According to r2SCAN, SrLa2Pt9 [R-3m, rhombohedral] has a mean atomic volume of 19 A^3/atom.
At the r2SCAN level, LaNi3AuGa [P2/m, monoclinic] shows a mean atomic volume of 16 A^3/atom.